Formula, Symmetry, Theory, Result
Ca2HgO6Te, #14, r²SCAN, density 6.33 g/cm³; energy above competing phases 28 meV/atom; cohesive energy 4.35 eV/atom
LiMnTe2, #156, r²SCAN+rVV10, density 4.43 g/cm³; energy above competing phases 197 meV/atom; cohesive energy 3.06 eV/atom; states at Fermi level 0.42 per eV per atom